Simulation summary

| formula | symmetry | case | theory | remark | result |
|---|---|---|---|---|---|
| monoclinic HfO2 | P21/c | Al on Hf's site next to Al on Hf's site, net spin 0 μB at charge 0 and 1 μB at charge -1, in a metastable form at charge -1 | HSE06 hybrid DFT | a lower electronic state was found; one charge is never the lowest (negative U); the host also self-traps holes; such barriers missed their lab check, and real ones can be far lower | classical capture barrier from the configuration-coordinate curves (hole capture at charge -1) 0.09 eV |
| atomic Si adsorbed on Ru/Si-terminated CsCl-type RuSi(110) precovered with 6.2 P per nm² | - | cell cross-section 0.97 nm^2 | optB88-vdW//rev-vdW-DF2 | the same calculation in rev-vdW-DF2 missed its lab check on clean surfaces | formation energy (against SiH4(g) and H2(g)) 0.36 eV; change in adsorption energy from the clean surface (positive if weaker) 0.31 eV |
| cleavage of the Y-O bond in Y(OH)₂(H₂O)-OSi(OH)₃ (a model cluster for Y silicate) by aqueous H₃PO₄ | - | explicit solvation by 3 further H2O, 1 mol dm⁻³ etchant, mechanism in which the metal first coordinates the new ligand | r2SCAN-D4/SMD//B3LYP-D4 | this method missed its lab check; the metal has fewer neighbors than in many solids, so may react far more easily than its film; the metal may hold too few waters; ωB97M-V's barriers on metals are below measured ones; forms with a further bridge, which can be much lower, were left out | Gibbs energy barrier at 25 °C (largest rise from the reactants or any minimum reached first) 39.4 kJ/mol; log10 of the Eyring rate per bond in s⁻¹ (25 °C, 1 mol/L of etchant) 5.9 |
| (OH + H)/Ge(100)-(2×1) (one pair on each dimer, every OH on the same side of the row) | - | etch step (*Ge)2(*GeH)Ge(OH) + HF(g) + HF(g) → (*Ge)2(*GeH)GeF + HF(g) + H2O(g) (HF replacing OH, with a second HF as the proton's relay), the Ge atom with initial neighbours O 1.80 Å, Ge 2.44 Å, Ge 2.45 Å, Ge 2.52 Å, cleaving its 1.80 Å bond, 1.28 nm² slab cell | HSE06-D3(BJ)//r2SCAN+rVV10 | r2SCAN+rVV10 missed its lab check on barriers | activation barrier (from the adsorbed state) 0.71 eV; transition-state energy (relative to the separated reactants) -0.83 eV; reverse barrier (from the adsorbed products) 0.31 eV; overall barrier (largest rise from any state to a later one, desorption included) 1.32 eV |
| In | I4/mmm | body-centred tetragonal structure, in shear on (011) along [100], other stresses relaxed | r2SCAN meta-GGA | in r2SCAN the structure is unstable, or nearly so, even before it's strained | shortest In-In distance (among the unstrained crystal's neighbours, at the highest stress) 3.19 Å; longest In-In distance (among the unstrained crystal's neighbours, at the highest stress) 3.57 Å |
| In₂O₃ in the amorphous state | - | In atom (bonded to 5 O at 2.07 to 2.26 Å), pristine, quenched model 5 | HSE06 on r2SCAN geometries | such values missed their lab check, which had only other elements; a learned potential made the glass | quadrupole coupling C_Q of ¹¹⁵In 286 MHz |
| amorphous InGaO_x (In/Ga = 3/1) | - | In atom (bonded to 5 O; to 6 O without the defect; 2.58 Å from the defect) at an O vacancy (charge 0; the missing O was bonded to 4 In; nearest metals In at 1.8 Å, In at 2.0 Å, In at 2.4 Å, In at 2.6 Å and In at 3.3 Å) | HSE06 on r2SCAN geometries | such values missed their lab check, which had only other elements; a learned potential made the glass; it may ionize in a larger cell; the sign means little, as η is near 1 | quadrupole coupling C_Q of ¹¹⁵In -165 MHz |
| amorphous HfO₂ on an amorphous InGaZn₄O₇ substrate | - | O vacancy (charge +2; 0.6 Å into the amorphous InGaZn4O7 from the interface; nearest its centre are O at 2.0 Å, O at 2.3 Å and Hf at 2.4 Å) in a stack | PBEsol on HSE06 geometries | atoms' shifts narrowly missed their lab check; one small model of the interface; includes a wider rearrangement of the stack | initial-state O 1s binding-energy shift caused by the defect (one atom 3.3 Å from the defect's centre) 0.32 eV; initial-state Zn 2p binding-energy shift caused by the defect (one atom 3.4 Å from the defect's centre) 0.43 eV; initial-state Zn 2p binding-energy shift caused by the defect (one atom 3.5 Å from the defect's centre) 0.25 eV; initial-state O 1s binding-energy shift caused by the defect (one atom 3.5 Å from the defect's centre) 0.34 eV; initial-state O 1s binding-energy shift caused by the defect (one atom 3.6 Å from the defect's centre) 0.17 eV |
| the reaction TiCl4(g) + 3/2 NH3(g) → TiN(s) + 1/4 NHNH(g) + 4 HCl(g) | - | - | optB88-vdW//rev-vdW-DF2 | this method missed its lab check, putting depositions too far uphill | electronic reaction energy 2.77 eV; reaction free energy with each gas at 1 bar (200 °C) 1.43 eV; reaction free energy with each gas at 1 bar (300 °C) 1.23 eV; reaction free energy with each gas at 1 bar (400 °C) 1.03 eV |
| Br segregated at the Σ5 (210)[001] symmetric tilt grain boundary in bcc Mo | - | 1 solute atom per 0.89 nm² | RPBE | the same calculation in r2SCAN missed its lab check | segregation energy from a substitutional site in bulk Mo (negative if bound) (most stable site) -1.80 eV |
| Nb_4 cluster supported on bare rutile TiO₂(110) | - | putative global minimum, unreacted with the surface | HSE06+D3(BJ)//r2SCAN+rVV10 | the same calculation in r2SCAN+rVV10 missed its lab check; rests on an intact structure that is metastable against reacting with the surface; the program warned about an electronic state; depends on the slab's thickness | binding energy per atom against isolated adatoms (positive if bound) 1.31 eV; binding energy per atom against free atoms (positive if bound) 5.49 eV; energy to split into adsorbed clusters of 2 and 2 atoms 2.45 eV |
| reaction HI* → H* + I* on Ru(0001) precovered with 2.9 tmm per nm² | - | 1.02 nm² cell, tmm: trimethylenemethane | optB88-vdW//rev-vdW-DF2 | the same calculation in rev-vdW-DF2 missed its lab check on clean surfaces' barriers | activation barrier from the adsorbed reactant 0.33 eV; reverse activation barrier from the separately adsorbed products 2.38 eV |
| outward hopping of H atoms at the Ti₅Si₃(0001) surface with Si/Ti termination | - | hydrogen coverage 2.1 nm⁻², from the most favorable site 2.15–4.3 Å beneath the surface to the most favorable one at most 2.15 Å beneath it, neglecting quantum tunneling | BEEF-vdW + harmonic transition-state theory on rescaled rev-vdW-DF2 geometries and vibrations | not checked against measurements | log10 of the rate constant in s⁻¹ (200 °C) 7.9; log10 of the rate constant in s⁻¹ (300 °C) 8.8; log10 of the rate constant in s⁻¹ (400 °C) 9.4 |
| Ni(CH₂CHCH₂)₂* scission to Ni(CH₂CHCH₂)(CH₂CCH₂)* + H* over Ni-terminated δ-phase Ni₂Si (100) (lattice axes b < a < c) carrying 2.9 preadsorbed N(CH₃)₂ per nm² | - | cell cross-section 1.05 nm^2 | r2SCAN+rVV10//rev-vdW-DF2 | the same calculation in rev-vdW-DF2 missed its lab check on clean surfaces' barriers; the layer rearranges into a higher form than its reference, and a lower one may exist | energy of the transition state relative to the gas-phase reactant -1.02 eV |
| O at the fcc Au Σ5 (210)[001] symmetric tilt GB | - | 1 solute atom per 0.76 nm² | r2SCAN meta-GGA | this method missed its lab check | segregation energy from an interstitial site in bulk Au (negative if bound) (most stable site) -0.54 eV |
| SiH₃Cl* → SiH₂Cl* + H*, Ni/Si-terminated NiSi(111), 1.9 Me-amd nm⁻² precoverage | - | 1.54 nm² cell, Me-amd: N,N'-dimethylacetamidinate | optB88-vdW//rev-vdW-DF2 | the same calculation in rev-vdW-DF2 missed its lab check on clean surfaces' barriers; an adsorbed state may be short-lived; the layer rearranges into a higher form than its reference, and a lower one may exist; the search may have missed a lower arrangement of the layer; the barrier may be too low, as DFT didn't follow the whole path; getting through the layer probably has a higher barrier | activation barrier from the adsorbed reactant 0.26 eV |
| F_O at a singly Si-coordinated O dangling-bond site near the amorphous SiO₂/1L-MoS₂ interface | - | 1.5 Å into the a-SiO₂ from interface 1 | r2SCAN+rVV10 | one site in one model; not checked against measurements | passivation reaction energy (negative if exothermic) exchanging atoms with F2 molecules and O2 molecules (Fermi level at mid-gap of monolayer MoS2) -2.53 eV |
| α-aluminum oxide | - | gallium–chlorine complex (Ga(Al)–Cl(O)), charge +2, spin 1/2, about C1 symmetry, nucleus: Al with 5 O at 1.77 to 2.04 Å and 1 Cl at 2.27 Å, 2.01 Å from the atom with the most spin | DD-PBE0 on HSE06 geometries | the isotropic part lacks core polarization | isotropic ²⁷Al hyperfine coupling a -9.59 MHz; axial ²⁷Al hyperfine coupling b (A∥ = a + 2b) 0.80 MHz |
| wurtzite gallium(III) nitride | - | fluorine–arsenic complex (F(N)–As(N)), charge +1, spin 1/2, about C1 symmetry, nucleus: Ga with 4 N at 1.94 to 1.96 Å, 3.15 Å from the atom with the most spin | HSE06 hybrid DFT | this charge is never the stable one | quadrupole coupling eQVzz/h of ⁶⁹Ga 5.48 MHz; field-gradient asymmetry η 0.69; net spin on the atom (in its Voronoi cell) 0.007 electrons; net s spin on the atom (in its PAW sphere) 0.002 electrons; net p spin on the atom (in its PAW sphere) 0.004 electrons; net d spin on the atom (in its PAW sphere) 0.002 electrons |
| O migration in bulk Al | - | - | RPBE | the same calculation in r2SCAN missed its lab check | activation energy including any defect formation 1.01 eV |
| β-Ga2O3 | C2/m | Ir on Ga's site, on the Ga site with 6 O neighbours at a mean 2.00 Å, net spin 2 μB at charge +2 and 1 μB at charge +1 | DD-r2SCAN | such values missed their lab check | vertical emission energy if radiative (electron capture at charge +2) 3.09 eV; vertical photoionization energy (electron release from charge +1) 4.73 eV |
| elementary step SiCl₃N(CH₃)₂* → N(CH₃)₂* + SiCl₃* over silicon-terminated ZrSi₂(021) indexed with c < a < b | - | - | harmonic transition-state theory on rev-vdW-DF2 | this method missed its lab check on barriers; a lower path, on which other bonds change too, may exist; only an estimate, as no saddle converged | log10 of the forward rate constant in s⁻¹ (200 °C) -1.9; log10 of the forward rate constant in s⁻¹ (300 °C) 0.5; log10 of the forward rate constant in s⁻¹ (400 °C) 2.3; log10 of the backward rate constant in s⁻¹ (300 °C, per site at unit coverages) -10.2; log10 of the reaction probability per collision from the gas (300 °C) -11.5 |
| zinc blende GaN co-doped with 2.08% Li and 4.17% Ti on the cation sites | - | stress-free, Ga₄₅Ti₂LiN₄₈ SQS supercell, one configuration | r2SCAN+rVV10 | not checked against measurements | energy relative to the wurtzite phase 22.0 meV per formula unit |
| NbSi2 | P6222 | dissolved Re, rich limits set by the pure elements or spontaneous vacancies, ignoring other compounds | RPBE on r2SCAN geometries | the same calculation in r2SCAN missed its lab check | equilibrium activation energy of diffusion by Nb vacancies, from its most stable site (Nb-rich) 8.25 eV; equilibrium activation energy of diffusion by Nb vacancies, from its most stable site (Si-rich) 6.67 eV |
| monoclinic zirconium dioxide | - | germanium–chlorine complex (Ge(Zr)–Cl(O)), charge -1, on the O site with 3 Zr at 2.05 to 2.16 Å, atom: Cl with 4 Zr at 2.40 to 3.24 Å, 1 Ge at 2.49 Å and 6 O at 2.74 to 2.97 Å, part of the defect | r2SCAN meta-GGA | - | Bader charge of Cl (ground state) -0.69 e |
| amorphous GaZnO_x (Ga/Zn = 1/5) | - | Ga atom (bonded to 5 O; to 4 O without the defect; 2.63 Å from the defect) at interstitial H (charge -1; as a hydroxyl; nearest metals Zn at 2.4 Å, Zn at 2.4 Å, Zn at 2.5 Å, Ga at 2.6 Å and Zn at 2.8 Å) | HSE06 on r2SCAN geometries | such values missed their lab check; a learned potential made the glass; metals trap two of the electrons, and in HSE06 such forms are almost never as stable as charge +1; the sign means little, as η is near 1 | quadrupole coupling C_Q of ⁷¹Ga -15.2 MHz |
| in-diffusion of N at ferromagnetic Ni(111) | - | 2.1 N/nm², most stable site at depth ≤ 2.15 Å → most stable site at 2.15–4.3 Å depth | RPBE on rescaled rev-vdW-DF2 geometries | the same calculation in rev-vdW-DF2 missed its lab check | overall barrier (without zero-point energy) 1.83 eV |
| SiH3SiH2 adsorbed on Rh(111) precovered with 1.3 hfac per nm² | - | 1.57 nm² cell, hfac: hexafluoroacetylacetonate | RPBE//rev-vdW-DF2 | the same calculation in rev-vdW-DF2 missed its lab check on clean surfaces | formation energy (against SiH4(g) and H2(g)) -1.65 eV |
| amorphous SiOC (9 at.% C, no H, modeled as Si₄₂C₁₀O₆₄) | - | reaction Si-C + HCl → Si-Cl + H-C of one molecule with one Si-C bond, at one 1.88 Å Si–C bond picked for a low product, with the attacked Si bonded to 3 O and 1 C, and the leaving C to 4 Si at 108°, 110° and 128° to the bond | r2SCAN+rVV10 | not checked against measurements; the glass is a bond-switching model | energy of the molecule beside the bond before it reacts (relative to the free gas and the empty glass) -0.42 eV |
| ClF3 adsorbed on bare Pd(111) | - | coverage 0.95 per nm², reacted: split into Cl (on Pd) and 3 × F (on Pd), 3 Cl-F bonds opened | rev-vdW-DF2 | - | shortest bond from adsorbate Cl to surface Pd 2.42 Å |
| a single Mg adatom on Si(111), with one H on each top Si atom | - | - | r2SCAN+rVV10 | - | distance to the nearest H atom (at its lowest site) 3.31 Å; height above the clean surface's outermost atom (at its lowest site) 2.48 Å; Bader charge (at its lowest site) 0.07 e; magnitude of its Hirshfeld spin moment (at its lowest site) 0.00 μB |
| zinc-blende CdS | F-43m | vanadium (V, which isn't a vacancy) on Cd's site | r2SCAN meta-GGA | - | Bader charge of the V atom (defect charge +2) 1.64 e; Bader charge of the V atom (defect charge +1) 1.55 e; Bader charge of the V atom (defect charge 0) 1.35 e |